Q: What does r²SCAN give for the (0001) surface of LiAc4AsTe4 (space group R-3m)?
A: The specific surface energy is 0.18 J m-2.

Task: estimate the GGA-PBE result for the (0001) In2Pt3 surface (space group P63/mmc, hexagonal).
Answer: specific surface energy 0.89 J m-2

Task: estimate the GGA-PBE result for the (10-14) surface of SrYTe2 (space group R-3m).
Answer: specific surface energy 0.33 J m-2

Task: estimate the r²SCAN result for the (110) surface of NbP (niobium phosphide) (space group I41md, tetragonal).
Answer: specific surface energy 2.30 J m-2

Q: What does GGA-PBE give for the (11-20) surface of NiAs-type IrSn (space group P63/mmc)?
A: The specific surface energy is 1.38 J m-2.

Task: estimate the r²SCAN result for the (110) surface of CsPt4Al4 (space group I4/m).
Answer: specific surface energy 0.50 J m-2

Task: estimate the GGA-PBE result for the (100) AuCa surface (space group Pnma, orthorhombic).
Answer: specific surface energy 0.73 J m-2

Q: What does GGA-PBE give for the (10-11) Si3Y5 surface (space group P63/mcm, hexagonal) (remark: perhaps lowered by a distortion)?
A: The specific surface energy is 1.25 J m-2.